First-principles data

We ran r2SCAN+rVV10 on BCl$_3$ on the unhydroxylated clean wz-ZnO(10$\bar{1}$0) surface (molecular adsorption, coverage 0.75 nm⁻²) (remark: not checked against measurements; at best metastable, as a reacted form is lower in r2SCAN+rVV10) and found that its adsorption energy (negative if bound) is -2.63 eV.

When NH$_3$/Ru(0001) is calculated with RPBE//rev-vdW-DF2 (remark: the same calculation in rev-vdW-DF2 missed its lab check), the adsorption energy E$_{ads}$ (negative = bound) is -0.64 eV.

We ran r2SCAN+rVV10//rev-vdW-DF2 on SiHI$_3$/Cu(111) (remark: the same calculation in rev-vdW-DF2 missed its lab check; some starts fell apart, so it may be short-lived) and found that its adsorption energy E$_{ads}$ (negative = bound) is -1.15 eV and its formation energy referenced to gas-phase HI, SiH$_4$ and H$_2$ is -3.25 eV.

When AlBr$_2$I on the Al/Sc-terminated (111) surface of Al$_3$Sc is calculated with r2SCAN+rVV10//rev-vdW-DF2 (remark: the same calculation in rev-vdW-DF2 missed its lab check; some starts fell apart, so it may be short-lived), the adsorption energy E$_{ads}$ (negative = bound) is -2.32 eV and the E$_f$ (vs. Al(s), HBr(g), HI(g), H$_2$(g)) is -5.34 eV.

We ran rev-vdW-DF2 on Ta(NMe2)5 adsorbed on bare TiN(100) (molecular adsorption, coverage 0.86 nm⁻²) (remark: the same calculation in r2SCAN+rVV10 missed its lab check) and found that its adsorption energy (negative if bound) is -1.46 eV.

We ran RPBE-D3//r2SCAN+rVV10 on Co(EtCp)2 adsorbed on hydroxylated α-Al2O3(0001), with 15.3 bridging OH per nm² (coverage 0.73 per nm², intact) (remark: not checked against measurements) and found that its adsorption energy (negative if bound) is -1.04 eV.

We ran r2SCAN+rVV10 on SiH$_2$I$_2$ on the (101) surface of α-cristobalite SiO$_2$ carrying 4.9 Si–CH$_3$ groups per nm² (molecular adsorption, coverage 0.61 nm⁻²) (remark: not checked against measurements) and found that its adsorption energy (negative if bound) is -0.38 eV.

When SiMe2(NMe2)2 adsorbed on amorphous HfO2 with 6.7 OH per nm² (coverage 0.84 per nm², intact) is calculated with r2SCAN+rVV10 (remark: not checked against measurements; one small patch, and a learned potential made the glass), the adsorption energy (negative if bound) is -1.23 eV.

When CF$_2$ adsorbate on a clean bixbyite Y$_2$O$_3$(111) slab (molecular adsorption, coverage 0.52 nm⁻²) is calculated with rev-vdW-DF2//r2SCAN+rVV10 (remark: not checked against measurements; at best metastable, as a reacted form is lower in r2SCAN+rVV10), the adsorption energy (negative if bound) is -2.08 eV.

We ran RPBE-D3//r2SCAN+rVV10 on Zr(NMe2)4 adsorbed on hydroxylated hexagonal La2O3(0001), with 10.0 OH per nm² (coverage 0.83 per nm², intact) (remark: not checked against measurements; one of several forms of this termination; the surface is metastable, as it has a lower form) and found that its adsorption energy (negative if bound) is -1.97 eV.

When NH$_3$/β-Si$_3$N$_4$(0001) with 6.0 F nm⁻² and 6.0 NH nm⁻² (molecular adsorption, coverage 0.67 nm⁻²) is calculated with ωB97M-V//r2SCAN+rVV10 (remark: not checked against measurements), the adsorption energy (negative if bound) is -0.44 eV.

When CH$_3$ on clean W(110) (molecular adsorption, coverage 0.88 nm⁻²) is calculated with rev-vdW-DF2 (remark: the same calculation in r2SCAN+rVV10 missed its lab check), the adsorption energy (negative if bound) is -2.71 eV.

We ran optB88-vdW//rev-vdW-DF2 on CO/Co(0001) (remark: the same calculation in rev-vdW-DF2 missed its lab check) and found that its adsorption energy E$_{ads}$ (negative = bound) is -1.71 eV and its formation energy referenced to gas-phase CH$_4$, H$_2$O and H$_2$ is 0.92 eV.

We ran ωB97M-V//r2SCAN+rVV10 on (3-aminopropyl)triethoxysilane adsorbed on hydroxylated monoclinic ZrO2(-111), with 4.5 bridging OH per nm² (coverage 0.75 per nm², intact) (remark: not checked against measurements; a bond of the surface opens) and found that its adsorption energy (negative if bound) is -2.23 eV.

We ran r2SCAN+rVV10//rev-vdW-DF2 on Al(N(CH3)2)3 adsorbed on Al-terminated θ-CuAl2(001) (remark: the same calculation in rev-vdW-DF2 missed its lab check) and found that its adsorption energy E$_{ads}$ (negative = bound) is -2.92 eV and its E$_f$ (vs. Al(s), CH$_4$(g), NH$_3$(g), H$_2$(g)) is 2.80 eV.

We ran r2SCAN+rVV10 on GaMe3 adsorbed on Si(100)-(2×1), with one OH and one H on each dimer, and every OH on the same side of the row (molecular adsorption, coverage 0.85 nm⁻²) (remark: not checked against measurements) and found that its adsorption energy (negative if bound) is -0.90 eV.